According to harmonic transition-state theory on rev-vdW-DF2, the reaction N2H4* → 2 NH2* on Ru(0001) precovered with 1.3 dmpd per nm² (1.59 nm² cell, dmpd: 2,4-dimethylpentadienyl) (remark: this method missed its lab check on clean surfaces' barriers; any barrier to entering the layer is left out) has a log10 of the reaction probability per collision from the gas (300 °C, if the layer doesn't block it) of 0.0.